Simulation summary

Calculations on Ti4Cu3Hg in I4/mmm with RPA@PBEsol (remark: doubtful: it includes the strain energy of another functional's geometry) yield an energy relative to the composition-weighted average of TiHg and TiCu in their P4/mmm forms of 45.64 meV atom⁻¹.